compound, symmetry, case, theory, remark, γ_surf [J/m²]
Cs6AlSb3, "P21/m, no. 11", "(010) surface, film thickness 6.4 Å", r2SCAN, -, 0.2
HfCoAl2, "Cmcm, no. 63", "(001) surface, film thickness 9.9 Å", LDA, doubtful: it includes the strain energy of another functional's geometry, 2.3
AgMnO2, "C2/m, no. 12", "(010) surface, film thickness 8.6 Å", vdW-DF-C09, not the ground state; doubtful: it includes the strain energy of another functional's geometry, 1.4
CdZnS2, "Pmn21, no. 31", "(110) surface, film thickness 3.4 Å", HSE06, -, 0.3
Nb4W5, "I4/mmm, no. 139", "(100) surface, film thickness 19.2 Å", LDA, doubtful: it includes the strain energy of another functional's geometry, 4.2
La3Cu, "Pnma, no. 62", "(100) surface, film thickness 10.5 Å", HSE06, doubtful: it includes the strain energy of another functional's geometry, 0.8
Co2ZnSi, "Fm-3m, no. 225", "(110) surface, film thickness 7.9 Å", r2SCAN, -, 1.9
MnPtCuAl, F-43m, "(110) surface, 6.4 Å film", SevenNet-0 (machine-learned potential), -, 1.3
Pb4CdS5, "I4/m, no. 87", "(001) surface, film thickness 8.8 Å", PET-MAD-S 1.6 (machine-learned potential), -, 0.3
LaSc2NO2, "P-3m1, no. 164", "(11-20) surface, film thickness 8.0 Å", PBEsol, -, 2.0
BaSrW2O8, "I-4m2, no. 119", "(100) surface, film thickness 7.8 Å", vdW-DF3-opt1, doubtful: it includes the strain energy of another functional's geometry, 0.4
La6IrCo, "R-3, no. 148", "(10-10) surface, film thickness 5.9 Å", r2SCAN, -, 0.5
PtAu3, "R-3m, no. 166", "(11-20) surface, film thickness 7.1 Å", EAM (force field), -, 0.7
YSc2Hf3N6, "C2/m, no. 12", "(010) surface, film thickness 14.4 Å", PBEsol, -, 3.1
ZnSiO3, "Pnma, no. 62", "(100) surface, film thickness 9.8 Å", r2SCAN, -, 1.2
HgGeSb2, "I-42d, no. 122", "(110) surface, film thickness 4.5 Å", r2SCAN, -, 0.3